Formula  Space group  System  Method  Remark  Result
YScIn2N4  P2/m  Pb substituting for Sc, 1 in 4  r2SCAN  -  calculated largest energy gap near the Fermi level 0.962 eV; calculated ε(lowest unoccupied) − ε(highest occupied) 0.000 eV
In$_3$N$_8$Sc$_3$Y$_2$  C2/m  lutetium incorporated on the yttrium sublattice, 1 of 4 replaced  HSE06  -  calculated largest energy gap near the Fermi level 2.552 eV; calculated ε(lowest unoccupied) − ε(highest occupied) 2.552 eV
Al$_3$As$_3$GaP  Pmm2  -  PBEsol0  -  calculated largest energy gap near the Fermi level 2.579 eV; calculated ε(lowest unoccupied) − ε(highest occupied) 2.579 eV
Al$_3$C$_3$Y  P6$_3$/mmc  cadmium incorporated on the aluminum sublattice (3-fold site), 1 of 24 replaced  r2SCAN  -  calculated largest energy gap near the Fermi level 0.398 eV; calculated ε(lowest unoccupied) − ε(highest occupied) 0.000 eV
Zr3GeO8  I-42m  C substituting for O (4-fold site), 1 in 16  RS-DDH  -  calculated largest energy gap near the Fermi level 3.067 eV; calculated ε(lowest unoccupied) − ε(highest occupied) 3.067 eV; net μ$_{spin}$ per cell 2 μB; maximum spin magnetic moment on a single atom 0.776 μB
S$_6$SeZn$_7$  Imm2  neutral vacancy on the zinc sublattice (site 2 of 4), 28-atom host supercell  r²SCAN+D3(BJ)  -  calculated largest energy gap near the Fermi level 2.546 eV; calculated ε(lowest unoccupied) − ε(highest occupied) 0.000 eV
Mg2CdSn3O6  P1  S substituting for O (site 2 of 3), 1 in 12  rVV10  doubtful: it relaxed to a cell whose proportions differ from the given one's by over 8%  calculated largest energy gap near the Fermi level 1.273 eV; calculated ε(lowest unoccupied) − ε(highest occupied) 1.273 eV
SSb$_4$Se$_3$Te$_2$  Cm  neutral vacancy on the tellurium sublattice (3-fold site), 30-atom host supercell  r²SCANh  doubtful: the cells may differ in a second way, such as a distortion that only some of them made, so their differences needn't come from the stated change  calculated largest energy gap near the Fermi level 0.940 eV; calculated ε(lowest unoccupied) − ε(highest occupied) 0.940 eV